Simulation summary

According to r2SCAN, tetragonal TiVN2 in P4/mmm has a shear modulus μ of 197 GPa, a Young's modulus of 479 GPa, a Poisson's ratio of 0.22, a calculated density of 5.67 g/cc, a bulk modulus (K) of 283 GPa and a universal anisotropy index (5G_V/GR + KV/KR − 6) of 0.15.
According to r2SCAN, tetragonal Sc4AuZn3 in P4/mmm has a shear modulus μ of 51.6 GPa, a Young's modulus of 130 GPa, a Poisson's ratio of 0.26, a calculated density of 6.38 g/cc, a bulk modulus (K) of 90.3 GPa and a universal anisotropy index (5G_V/GR + KV/KR − 6) of 0.90.
At the r2SCAN level, BiTiS2 in R-3m shows a shear modulus μ of 24.3 GPa, a Young's modulus of 65.6 GPa, a Poisson's ratio of 0.35, a calculated density of 6.07 g/cc, a bulk modulus (K) of 72.7 GPa and a universal anisotropy index (5G_V/GR + KV/KR − 6) of 6.8.
According to r2SCAN+U, rhombohedral CrTiV2O6 in R3 has a shear modulus μ of 88.9 GPa, a Young's modulus of 235 GPa, a Poisson's ratio of 0.32, a calculated density of 4.87 g/cc, a bulk modulus (K) of 216 GPa and a universal anisotropy index (5G_V/GR + KV/KR − 6) of 0.17.
According to r2SCAN, GaAl3N4 in Pm has a shear modulus μ of 127 GPa, a Young's modulus of 317 GPa, a Poisson's ratio of 0.25, a calculated density of 4.03 g/cc, a bulk modulus (K) of 207 GPa and a universal anisotropy index (5G_V/GR + KV/KR − 6) of 0.06.
At the r2SCAN level, tetragonal Sc4MgCu in P4/mmm shows a shear modulus μ of 35.5 GPa, a Young's modulus of 88.9 GPa, a Poisson's ratio of 0.25, a calculated density of 3.39 g/cc, a bulk modulus (K) of 59.5 GPa and a universal anisotropy index (5G_V/GR + KV/KR − 6) of 0.90.
According to r2SCAN, tetragonal Nb5Mo4Rh in P4/mmm has a shear modulus μ of 75.2 GPa, a Young's modulus of 203 GPa, a Poisson's ratio of 0.35, a calculated density of 9.53 g/cc, a bulk modulus (K) of 226 GPa and a universal anisotropy index (5G_V/GR + KV/KR − 6) of 0.64.
At the r2SCAN level, AgAuZn in P63/mmc shows a shear modulus μ of 27.2 GPa, a Young's modulus of 75.8 GPa, a Poisson's ratio of 0.39, a calculated density of 12.5 g/cc, a bulk modulus (K) of 118 GPa and a universal anisotropy index (5G_V/GR + KV/KR − 6) of 0.66.
At the r2SCAN level, tetragonal Ta4Nb5V in P4/mmm shows a shear modulus μ of 44.5 GPa, a Young's modulus of 123 GPa, a Poisson's ratio of 0.38, a calculated density of 11.6 g/cc, a bulk modulus (K) of 175 GPa and a universal anisotropy index (5G_V/GR + KV/KR − 6) of 0.15.
At the r2SCAN+U level, tetragonal BaSr2Fe2O6 in I4/mmm shows a shear modulus μ of 54.1 GPa, a Young's modulus of 140 GPa, a Poisson's ratio of 0.30, a calculated density of 5.40 g/cc, a bulk modulus (K) of 116 GPa and a universal anisotropy index (5G_V/GR + KV/KR − 6) of 1.2.
At the r2SCAN level, rhombohedral Ni3Ga2Al2 in R-3m shows a shear modulus μ of 65.1 GPa, a Young's modulus of 170 GPa, a Poisson's ratio of 0.31, a calculated density of 6.76 g/cc, a bulk modulus (K) of 148 GPa and a universal anisotropy index (5G_V/GR + KV/KR − 6) of 0.76.
According to r2SCAN, cubic LaIrF6 in Fm-3m has a shear modulus μ of 26.6 GPa, a Young's modulus of 72.3 GPa, a Poisson's ratio of 0.36, a calculated density of 4.57 g/cc, a bulk modulus (K) of 84.7 GPa and a universal anisotropy index (5G_V/GR + KV/KR − 6) of 14.